Computed values

With r²SCAN, we obtain for an In atom (bonded to 5 O; 3.54 Å from the defect) at an O vacancy with one H 2.6 Å away (charge -1; as H on metal; the missing O was bonded to 2 In and 2 Zn; the metals nearest to the vacant site are Zn at 1.6 Å, In at 1.9 Å, In at 2.1 Å, Zn at 2.5 Å and Zn at 3.5 Å) in amorphous multicomponent oxide with In, Ga and Zn cations in a mole ratio of 2:1:1 (remark: not checked against measurements; a learned potential made the glass; metals trap two of the electrons, and in HSE06 such forms are almost never as stable as charge +1; without the cell's charged background, about 0.2 eV higher per unit of positive charge; with the core hole its sign may differ) an In 1s XPS binding energy shift (initial-state approximation) referenced to the mean of all In sites in the defect-free film of 0.28 eV and an initial-state ΔBE(In 1s) vs. the same atom without the defect of -0.05 eV.

Calculations on an In atom (bonded to 6 O; to 5 O without the defect; 2.54 Å from the defect) at two interstitial H from a split H2 (charge 0; as one H on metal and a hydroxyl; the metals nearest to either H are Zn at 1.6 Å, Zn at 2.4 Å, In at 2.5 Å, Zn at 2.6 Å and In at 2.7 Å) in indium zinc oxide (amorphous, 2 In per 1 Zn) with r²SCAN (remark: not checked against measurements; a learned potential made the glass; with the core hole its sign may differ) yield an In 1s XPS binding energy shift (initial-state approximation) referenced to the mean of all In sites in the defect-free film of 0.14 eV and an initial-state ΔBE(In 1s) vs. the same atom without the defect of 0.07 eV.

Calculations on an In atom (bonded to 5 O; to 6 O without the defect; 3.52 Å from the defect) at an O vacancy holding one H (charge -1; as H on metal; the missing O was bonded to 3 Ga; nearest metals Ga at 2.0 Å, Ga at 2.2 Å, Ga at 2.2 Å, Ga at 3.4 Å and In at 3.5 Å) in amorphous In-Ga oxide (In:Ga = 1:5) with r²SCAN (remark: not checked against measurements; a learned potential made the glass; it may ionize in a larger cell; metals trap two of the electrons, and in HSE06 such forms are almost never as stable as charge +1; without the cell's charged background, about 0.2 eV higher per unit of positive charge; with the core hole its sign may differ) yield an In 1s XPS binding energy shift (initial-state approximation) referenced to the mean of all In sites in the defect-free film of -0.07 eV and an initial-state ΔBE(In 1s) vs. the same atom without the defect of -0.13 eV.

Calculations on an In atom (bonded to 5 O and 1 H; to 6 O without the defect; 2.17 Å from the defect) at an O vacancy holding one H (charge +1; as H on metal; the missing O was bonded to 1 In, 1 Ga and 1 Zn; nearest metals Ga at 1.9 Å, Zn at 1.9 Å, In at 2.2 Å, Ga at 3.5 Å and Ga at 3.5 Å) in amorphous InGaZnO4 (cooled at 3 K/ps) with r²SCAN (remark: not checked against measurements; a learned potential made the glass; without the cell's charged background, about 0.2 eV higher per unit of positive charge; with the core hole its sign may differ) yield an In 1s XPS binding energy shift (initial-state approximation) referenced to the mean of all In sites in the defect-free film of 0.56 eV and an initial-state ΔBE(In 1s) vs. the same atom without the defect of 0.44 eV.

Calculations on an In atom (bonded to 5 O; 3.58 Å from the defect) at an O vacancy holding two H (charge +2; as one H on metal and a hydroxyl; the missing O was bonded to 4 In; nearest metals In at 2.1 Å, In at 2.2 Å, In at 2.5 Å, In at 2.6 Å and Ga at 3.6 Å) in amorphous In-Ga oxide (In:Ga = 2:1) with r²SCAN (remark: not checked against measurements; a learned potential made the glass; without the cell's charged background, about 0.2 eV higher per unit of positive charge; with the core hole its sign may differ) yield an In 1s XPS binding energy shift (initial-state approximation) referenced to the mean of all In sites in the defect-free film of 0.12 eV and an initial-state ΔBE(In 1s) vs. the same atom without the defect of 0.09 eV.

With r²SCAN, we obtain for an In atom (bonded to 5 O; to 4 O without the defect; 2.57 Å from the defect) at interstitial H (charge +1; as a hydroxyl; nearest metals Zn at 2.2 Å, Zn at 2.4 Å, In at 2.6 Å, Zn at 2.6 Å and Ga at 2.9 Å) in amorphous multicomponent oxide with In, Ga and Zn cations in a mole ratio of 1:3:2 (remark: not checked against measurements; a learned potential made the glass; without the cell's charged background, about 0.2 eV higher per unit of positive charge; with the core hole its sign may differ) an In 1s XPS binding energy shift (initial-state approximation) referenced to the mean of all In sites in the defect-free film of 0.20 eV and an initial-state ΔBE(In 1s) vs. the same atom without the defect of 0.06 eV.

Calculations on an In atom (bonded to 5 O; 3.02 Å from the defect) at interstitial H (charge +1; as a hydroxyl; nearest metals Ga at 2.7 Å, In at 2.7 Å, In at 2.8 Å, In at 2.9 Å and In at 3.0 Å) in amorphous In-Ga-Zn oxide (In:Ga:Zn = 4:1:1) with r²SCAN (remark: not checked against measurements; a learned potential made the glass; includes a lasting rearrangement of the glass; without the cell's charged background, about 0.2 eV higher per unit of positive charge; with the core hole its sign may differ) yield an In 1s XPS binding energy shift (initial-state approximation) referenced to the mean of all In sites in the defect-free film of 0.00 eV and an initial-state ΔBE(In 1s) vs. the same atom without the defect of 0.14 eV.

With r²SCAN, we obtain for an In atom (bonded to 6 O; 2.71 Å from the defect) at interstitial H (charge -1; as a hydroxyl; nearest metals Ga at 2.5 Å, In at 2.7 Å, Ga at 2.8 Å, Ga at 3.0 Å and In at 3.1 Å) in amorphous In-Ga oxide (In:Ga = 1:2) (remark: not checked against measurements; a learned potential made the glass; metals trap two of the electrons, and in HSE06 such forms are almost never as stable as charge +1; without the cell's charged background, about 0.2 eV higher per unit of positive charge; with the core hole its sign may differ) an In 1s XPS binding energy shift (initial-state approximation) referenced to the mean of all In sites in the defect-free film of -0.41 eV and an initial-state ΔBE(In 1s) vs. the same atom without the defect of -0.06 eV.